Computed values

CaSbTe2 [P4/mmm] was studied in r²SCAN+rVV10, where its mean Bader basin volume V_Bader of Ca equals 14.8 Å³, its mean Bader basin volume V_Bader of Sb equals 29.4 Å³ and its mean Bader basin volume V_Bader of Te equals 41.2 Å³.
Within DFT-r2SCAN, LaZn3Ga2 [C2/m] is found to have a mean Bader basin volume V_Bader of La of 23.4 Å³, a mean Bader basin volume V_Bader of Zn of 16.6 Å³ and a mean Bader basin volume V_Bader of Ga of 20.1 Å³.
Within DFT-r2SCAN, BaPdPuO6 (barium palladium plutonium oxide) [P-31c] is found to have a mean Bader basin volume V_Bader of Ba of 26.3 Å³, a mean Bader basin volume V_Bader of Pd of 11.2 Å³, a mean Bader basin volume V_Bader of Pu of 14.0 Å³ and a mean Bader basin volume V_Bader of O of 15.5 Å³.
Ti10Nb4Ga [C2/m] was studied in DFT-r2SCAN, where its mean Bader basin volume V_Bader of Ti equals 14.1 Å³, its mean Bader basin volume V_Bader of Nb equals 24.1 Å³ and its mean Bader basin volume V_Bader of Ga equals 23.8 Å³.
Within DFT-r2SCAN, Ca2AgZn4Si3 (calcium silver zinc silicide) [P-4m2] is found to have a mean Bader basin volume V_Bader of Ca of 13.9 Å³, a mean Bader basin volume V_Bader of Ag of 21.1 Å³, a mean Bader basin volume V_Bader of Zn of 16.3 Å³ and a mean Bader basin volume V_Bader of Si of 22.6 Å³.
Within r²SCAN+rVV10, FrMnCmSe3 [Cmcm] is found to have a mean Bader basin volume V_Bader of Fr of 42.6 Å³, a mean Bader basin volume V_Bader of Mn of 14.5 Å³, a mean Bader volume per curium atom of 20.3 Å³ and a mean Bader basin volume V_Bader of Se of 37.8 Å³.
Within r²SCAN+rVV10, ordered Sr3Sb1.5As0.5 [P2_1/c] is found to have a mean Bader basin volume V_Bader of Sr of 23.9 Å³, a mean Bader basin volume V_Bader of Sb of 66.2 Å³ and a mean Bader basin volume V_Bader of As of 50.7 Å³.
Al2AsS4 [P4/nnc] was studied in DFT-r2SCAN, where its mean Bader basin volume V_Bader of Al equals 5.2 Å³, its mean Bader basin volume V_Bader of As equals 20.8 Å³ and its mean Bader basin volume V_Bader of S equals 30.6 Å³.
Within r²SCAN+rVV10, C16H22Cl2N2O6PdS2 [P-1] is found to have a mean Bader basin volume V_Bader of N of 12.2 Å³, a mean Bader basin volume V_Bader of H of 5.8 Å³, a mean Bader basin volume V_Bader of Pd of 18.5 Å³, a mean Bader basin volume V_Bader of C of 9.7 Å³, a mean Bader basin volume V_Bader of O of 18.1 Å³ and a mean Bader basin volume V_Bader of S of 15.4 Å³.
AgBi2TeO8 [C2/m] was studied in DFT-r2SCAN, where its mean Bader basin volume V_Bader of Ag equals 15.5 Å³, its mean Bader basin volume V_Bader of Bi equals 16.0 Å³, its mean Bader basin volume V_Bader of Te equals 8.9 Å³ and its mean Bader basin volume V_Bader of O equals 13.8 Å³.
Within DFT-r2SCAN, Mg4In7Al [P-3m1] is found to have a mean Bader basin volume V_Bader of Mg of 8.7 Å³, a mean Bader basin volume V_Bader of In of 32.7 Å³ and a mean Bader basin volume V_Bader of Al of 17.9 Å³.
RbLiTiTe3 (rubidium lithium titanium telluride) [P2_1/m] was studied in r²SCAN+rVV10, where its mean Bader basin volume V_Bader of Rb equals 29.2 Å³, its mean Bader basin volume V_Bader of Li equals 3.8 Å³, its mean Bader basin volume V_Bader of Ti equals 11.3 Å³ and its mean Bader basin volume V_Bader of Te equals 45.9 Å³.
Within DFT-r2SCAN, alpha-Eu2Mo3O12 is found to have a mean Bader basin volume V_Bader of Eu of 14.7 Å³, a mean Bader basin volume V_Bader of Mo of 9.8 Å³ and a mean Bader basin volume V_Bader of O of 14.6 Å³.
BaPtAl2 intermetallic [R-3m] was studied in DFT-r2SCAN, where its mean Bader basin volume V_Bader of Ba equals 31.0 Å³, its mean Bader basin volume V_Bader of Pt equals 42.4 Å³ and its mean Bader basin volume V_Bader of Al equals 13.3 Å³.
C10H6Cl4GaNSe2 [P-1] was studied in r²SCAN+rVV10, where its mean Bader basin volume V_Bader of N equals 14.7 Å³, its mean Bader basin volume V_Bader of H equals 6.3 Å³, its mean Bader basin volume V_Bader of Ga equals 10.7 Å³, its mean Bader basin volume V_Bader of C equals 10.3 Å³, its mean Bader basin volume V_Bader of Se equals 26.3 Å³ and its mean Bader basin volume V_Bader of Cl equals 33.1 Å³.
Within DFT-r2SCAN, LiSrGe2 (lithium strontium germanide) [Pnma] is found to have a mean Bader basin volume V_Bader of Li of 3.9 Å³, a mean Bader basin volume V_Bader of Sr of 20.5 Å³ and a mean Bader basin volume V_Bader of Ge of 34.1 Å³.